According to r2SCAN+rVV10, BaPd2Sn (Pmmn) has a spin polarization of the current (negative for minority spin) of 0.00 %, a √⟨v_F²⟩ of 4.82 10⁵ m/s, a smallest principal value of the plasma frequency tensor of 0.92 eV, a resistivity–mean free path product of 17.4 10⁻¹⁶ Ω m², a product of bulk resistivity and mean free path along the most favourable axis of 10.2 10⁻¹⁶ Ω m² and a worst-axis ρλ product of 168.6 10⁻¹⁶ Ω m².

At the r2SCAN level, luberoite (Pt₅Se₄) shows a spin polarization of the current (negative for minority spin) of 0.00 %, a smallest principal value of the plasma frequency tensor of 2.80 eV, a largest principal value of the plasma frequency tensor of 3.48 eV, a resistivity–mean free path product of 24.8 10⁻¹⁶ Ω m², a product of bulk resistivity and mean free path along the most favourable axis of 22.4 10⁻¹⁶ Ω m² and a worst-axis ρλ product of 28.9 10⁻¹⁶ Ω m².

According to r2SCAN, C15 CaPt2 (Fd-3m) has a spin polarization of the current (negative for minority spin) of 0.00 %, a smallest principal value of the plasma frequency tensor of 4.85 eV, a largest principal value of the plasma frequency tensor of 4.85 eV, a resistivity–mean free path product of 11.4 10⁻¹⁶ Ω m², a product of bulk resistivity and mean free path along the most favourable axis of 11.4 10⁻¹⁶ Ω m² and a worst-axis ρλ product of 11.4 10⁻¹⁶ Ω m².

At the r2SCAN level, PdNi₃Si₄ (P2₁/m) shows a spin polarization of the current (negative for minority spin) of 0.00 %, a smallest principal value of the plasma frequency tensor of 4.37 eV, a largest principal value of the plasma frequency tensor of 5.43 eV, a resistivity–mean free path product of 13.7 10⁻¹⁶ Ω m², a product of bulk resistivity and mean free path along the most favourable axis of 11.0 10⁻¹⁶ Ω m² and a worst-axis ρλ product of 18.1 10⁻¹⁶ Ω m².

At the r2SCAN level, Ba₂Si₃ (Cmcm) shows a spin polarization of the current (negative for minority spin) of 0.00 %, a smallest principal value of the plasma frequency tensor of 1.14 eV, a largest principal value of the plasma frequency tensor of 4.56 eV, a resistivity–mean free path product of 28.5 10⁻¹⁶ Ω m², a product of bulk resistivity and mean free path along the most favourable axis of 13.0 10⁻¹⁶ Ω m² and a worst-axis ρλ product of 154.7 10⁻¹⁶ Ω m².

At the r2SCAN level, Ga₃Ti₂ (P4/m) shows a spin polarization of the current (negative for minority spin) of 0.00 %, a smallest principal value of the plasma frequency tensor of 2.93 eV, a largest principal value of the plasma frequency tensor of 3.88 eV, a resistivity–mean free path product of 15.8 10⁻¹⁶ Ω m², a product of bulk resistivity and mean free path along the most favourable axis of 14.5 10⁻¹⁶ Ω m² and a worst-axis ρλ product of 19.4 10⁻¹⁶ Ω m².

According to r2SCAN, ZnPd₅As (P4/mmm) has a spin polarization of the current (negative for minority spin) of 0.00 %, a smallest principal value of the plasma frequency tensor of 4.56 eV, a largest principal value of the plasma frequency tensor of 5.50 eV, a resistivity–mean free path product of 15.1 10⁻¹⁶ Ω m², a product of bulk resistivity and mean free path along the most favourable axis of 11.6 10⁻¹⁶ Ω m² and a worst-axis ρλ product of 17.7 10⁻¹⁶ Ω m².

At the r2SCAN level, ReNbSi (P6̄2m) shows a spin polarization of the current (negative for minority spin) of 0.00 %, a smallest principal value of the plasma frequency tensor of 2.13 eV, a largest principal value of the plasma frequency tensor of 3.79 eV, a resistivity–mean free path product of 18.5 10⁻¹⁶ Ω m², a product of bulk resistivity and mean free path along the most favourable axis of 11.3 10⁻¹⁶ Ω m² and a worst-axis ρλ product of 27.1 10⁻¹⁶ Ω m².